Computed values

formula & system & method & net spin on all the Cd atoms [electrons] & net spin on all the O atoms [electrons] & net spin on all the Sn atoms [electrons] \\
\hline
cassiterite (SnO2) & substitutional Cd impurity at the Sn site, charge state -1, total spin 1/2, point group close to C2h & r2SCAN on HSE06 geometries & 0.14 & 0.87 & -0.01 \\